Computed values

Q: What does LDA give for Pd substituting for Cu in MgCu2GeTe4 (I-42m) (1 in 8) (remark: doubtful: it includes the strain energy of another functional's geometry)?
A: The substitution energy is 0.12 eV.

Task: estimate the HISS+SOC result for the (10-10) surface of ThNiAl (P-62m) (6.0 Å film) (remark: doubtful: it includes the strain energy of another functional's geometry).
Answer: surface energy 1.66 J/m²

Q: What does GGA-PBEsol give for the Hf_{Ti} defect in SnNi₂Ti (Fm-3m, cubic) (1 in 8)?
A: The substitution energy is -0.11 eV.

Q: What does HSE give for a (110) film of PtAu3 (about 8 Å thick ({100} on the underlying cubic axes))?
A: The work function is 5.21 eV.

Task: estimate the GGA-PBEsol result for Cr₃Nb₂C₂ (C2/m, monoclinic).
Answer: energy of formation -0.26 eV per atom

Task: estimate the r2SCAN+rVV10 result for Zr substituting for Y in YB4 (P4/mbm) (1 in 8).
Answer: substitution energy 1.09 eV

Task: estimate the HSE result for the AlKFr₂Cl₆ (110) surface (Fm-3m, cubic) (15.0 Å film).
Answer: electron affinity 1.90 eV

Q: What does GGA-PBEsol give for the (100) surface of CdHg4SeTe4 (Imm2) (9.1 Å film)?
A: The surface energy is 0.19 J/m².